Calculated properties

| crystal | symmetry | system | experiment | method | remark | result |
|---|---|---|---|---|---|---|
| Au2RbK | Fm-3m | Ba-for-Rb substitution, 12.5% Ba | - | r²SCAN | - | calculated gap between filled and empty levels 0.000 eV |
| wurtzite GaAs | P63mc | C substituting for As, 5.56% C | undoped GaAs (phase not stated): band gap = 1.42 eV (crystalline material) | PBE | - | calculated gap between filled and empty levels 0.000 eV; calculated widest gap near the Fermi level 0.203 eV |
| B2 TiZn | Pm-3m | neutral Zn-on-Ti antisite, 32-atom cell | - | r²SCAN | - | calculated gap between filled and empty levels 0.000 eV |
| Sn2SSe | R-3m | - | - | SCAN | doubtful: the k-points may have missed a band edge, or a crossing of bands | calculated gap between filled and empty levels 0.142 eV |
| TlSe-type InTlTe2 | - | neutral Te self-interstitial, 32-atom cell | undoped InTlTe2 (I4/mcm): band gap = 0.86 eV (indirect) | PBEsol | - | calculated gap between filled and empty levels 0.045 eV; calculated widest gap near the Fermi level 0.217 eV |
| trigonal Te | P3121 | - | - | LDA | - | calculated gap between filled and empty levels 0.029 eV |
| GaAlSb2 | R3m | neutral Ga-on-Sb antisite (next to 3 Al and 1 Ga), 28-atom cell | - | PBE | - | calculated gap between filled and empty levels 0.000 eV |
| Bi5Sb3 | R3m | As-for-Sb substitution, 1 in 12 | - | HSE06 | - | calculated gap between filled and empty levels 0.000 eV |